formula, symmetry, system, theory, result, observed
triclinic Cd3P2O8, "P-1, no. 2", -, DFT-r2SCAN, hole effective mass (harmonic mean over directions) 1.636 m_e; G_VRH 22.88 GPa; isotropic Young's modulus in the Voigt–Reuss–Hill (VRH) scheme 61.75 GPa; VRH Poisson's ratio 0.350; polycrystalline longitudinal sound velocity 4.406 km s⁻¹, -
triclinic C10H4N2S2, "P-1, no. 2", -, rVV10, hole effective mass (harmonic mean over directions) 1.743 m_e, -
chalcopyrite silver aluminum telluride, -, +3% biaxial strain in the (100) plane, r2SCAN-L, hole effective mass (harmonic mean over directions) 0.313 m_e, -
trigonal PbZnS2, "P3m1, no. 156", at 2 GPa, GLLB-SC, hole effective mass (harmonic mean over directions) 0.613 m_e, -
monoclinic TiSi3O8, "P2/m, no. 10", +1% biaxial strain in the (001) plane, DFT-r2SCAN, hole effective mass (harmonic mean over directions) 1.506 m_e; strain energy per atom 2.523 meV per atom; mean in-plane stress (negative in compression) 5.144 GPa, -
monoclinic ordered Zr0.25Ti0.75O2, "Pm, no. 6", "+2.4% uniaxial strain along [010], other dimensions held", DFT-r2SCAN, hole effective mass (harmonic mean over directions) 1.522 m_e; strain energy per atom 6.277 meV per atom; longitudinal stress in uniaxial tension (+) or compression (−) 7.148 GPa, -
C, C2/m, -0.5% uniaxial strain along [100], mBJ, hole effective mass (harmonic mean over directions) 0.535 m_e, "unstrained C (diamond, Fd-3m): hole mass 0.75 m_e (298 K)"
trigonal AgGaS2 (silver gallium sulfide), "P3m1, no. 156", -3% uniaxial strain along [11-20], DFT (LDA), hole effective mass (harmonic mean over directions) 0.609 m_e; strain energy per atom 5.630 meV per atom; longitudinal stress in uniaxial tension (+) or compression (−) -1.307 GPa, -